DFT results

[RPBE-D3//r²SCAN+rVV10] EtSH adsorbed on Si(100)-(2×1), with one OH and one H on each dimer, and every OH on the same side of the row, intact molecule, surface coverage 0.85 nm^-2 (remark: not checked against measurements): adsorption energy (negative if bound) = -0.52 eV
[DFT (r2SCAN)] amorphous In-Zn oxide (In:Zn = 1:1), 12 non-hydroxyl O atoms (those within 4 Å of the defect) at interstitial H (charge -1; as a hydroxyl; nearest metals Zn at 2.3 Å, In at 2.5 Å, In at 2.6 Å, In at 2.8 Å and In at 2.8 Å) (remark: not checked against measurements; a learned potential made the glass; metals trap two of the electrons, and in HSE06 such forms are almost never as stable as charge +1; includes a lasting rearrangement of the glass; without the cell's charged background, about 0.2 eV higher per unit of positive charge): mean initial-state O 1s binding-energy shift (relative to the same atoms without the defect) = -0.22 eV
[ωB97M-V/SMD//B3LYP-D4] intermediate in the aqueous cleavage of the Si-C bond of Si(OH)F2-CH2SiH3 (a cluster model of SiC or SiCO) by HF, 3 further explicit waters, etchant at 1 mol/L, associative path; at this point: adduct: Si-C Wiberg bond order (bond to the leaving group) = 0.76, intrinsic atomic orbital charge on the central Si = 1.94 e, intrinsic atomic orbital charge on the leaving C = -1.14 e
[ωB97M-V//ωB97X-D3(BJ)] the gas-phase oxidative addition Rh(EtCp)(CO) + H2 → RhH2(EtCp)(CO) (remark: this method missed its lab check on transition metals' reaction enthalpies): reaction enthalpy at 298 K = -151.4 kJ/mol, Gibbs energy of reaction at 100 °C and 1 bar = -103.5 kJ/mol, Gibbs energy of reaction at 200 °C and 1 bar = -90.2 kJ/mol, Gibbs energy of reaction at 300 °C and 1 bar = -76.6 kJ/mol, Gibbs energy of reaction at 400 °C and 1 bar = -63.0 kJ/mol
[RPBE] L12 MgAg3 (remark: not checked against measurements): Fermi surface area summed over both spins = 34.3 Å⁻², mean Fermi velocity = 13.3 ×10⁵ m/s, density of states at the Fermi level = 0.304 states/(eV atom)
[DFT (PBEsol)] zb-AlN supercell whose cation sublattice is 8.33% hafnium and whose anion sublattice is 8.33% carbon, 0 GPa, Al44Hf4C4N44 quasirandom supercell, single configuration (remark: not checked against measurements): lattice constant a = 4.437 Å
[BEEF-vdW on rescaled rev-vdW-DF2 geometries] P substituting for one Si atom in the top layer of the Ni/Si-terminated NiSi(010) surface, crystal axes b, a, c in order of increasing length (remark: the same calculation in rev-vdW-DF2 missed its lab check on pure metals; run without spin, though it may be magnetic): substitution energy (P taken from gaseous PH3 minus 3/2 H2, Si returned to solid Si) = -0.62 eV, segregation energy (from the like site 5.0 Å deep, negative if this site is favored) = -0.60 eV
[DFT (r2SCAN)] nitrogen interstitial impurity at the Σ3 (111)[1-10] symmetric tilt grain boundary of CsCl-type RhAl, solute coverage of one atom per 0.61 nm² (remark: not checked against measurements): segregation energy from an interstitial site in bulk RhAl (negative if bound) (most stable site) = -1.28 eV
[DFT-LDA] wurtzite Al0.83Sc0.17N with In on 8.33% of the cation sites, stress-free, one quasi-random Al36Sc8In4N48 cell: longitudinal sound speed along c at open circuit = 8.99 km/s
[ωB97M-V//ωB97X-D3(BJ)] gas-phase dissociative electron attachment e⁻ + IrCp(CO)(NH3) → IrCp(CO)⁻ + NH3 (remark: not checked against measurements): thermochemical threshold energy at 0 K = -0.01 eV
[HSE06 on r²SCAN geometries] amorphous In-Ga-Zn oxide (In:Ga:Zn = 1:3:2), O atom (bonded to 1 In, 1 Ga and 1 Zn; 2.94 Å from the defect) at an O vacancy holding two H (charge +2; as one H on metal and a hydroxyl; the missing O was bonded to 2 In, 1 Ga and 1 Zn; nearest metals Ga at 1.7 Å, In at 2.2 Å, Zn at 2.6 Å, In at 2.7 Å and Ga at 3.7 Å) (remark: such values missed their lab check; a learned potential made the glass): quadrupole coupling C_Q of ¹⁷O = 4.90 MHz
[hybrid DFT (HSE06)] Sc,Nb-codoped polar orthorhombic ZrO2 (Pca2₁) with 6.25% Sc and 6.25% Nb on the cation sites, 0 GPa, Zr28Sc2Nb2O64 quasirandom supercell, single configuration (remark: not checked against measurements): Hill bulk modulus = 198 GPa, Hill shear modulus = 106 GPa